Computed values

CsKBa₂Sb₂ in P3̄m1, 1 + 1 superlattice / PET-OMAD-S+D3(BJ) (machine-learned potential) / θD from elastic constants: 191.6 K
MgZnSi in P4₂/mmc, 1 + 1 superlattice / PBEsol / θD from elastic constants: 391.6 K
CsRbMgCdSb₂ in Pmm2, 1 + 1 superlattice / r²SCAN / θD from elastic constants: 157.8 K
SrAgBiS₃ in P2₁/m / SevenNet-0+D3(BJ) (machine-learned potential) / θD from elastic constants: 211.0 K
YBiIn₂O₆ in P3̄m1, 1 + 1 superlattice / MACE-MPA-0 (machine-learned potential) / θD from elastic constants: 370.9 K
Mo₂RhCo in Pmmn / SevenNet-0 (machine-learned potential) / θD from elastic constants: 230.2 K
LaCoPt in Imma / PET-OMat-S (machine-learned potential) / θD from elastic constants: 204.4 K
Fe₆RuIr in P6̄m2, 1 + 1 superlattice / SevenNet-0 (machine-learned potential) / θD from elastic constants: 289.6 K
Ni3Au in C2/m / MACE-MPA-0 (machine-learned potential) / θD from elastic constants: 331.5 K
MgZnS₂ in P3m1, 2 + 2 superlattice / HISS / θD from elastic constants: 362.9 K
MgIrRuCoC in Pmmm, 1 + 1 superlattice / MACE-MPA-0 (machine-learned potential) / θD from elastic constants: 448.5 K
TaNiPt in Amm2, 1 + 1 superlattice / EAM (force field) / θD from elastic constants: 206.4 K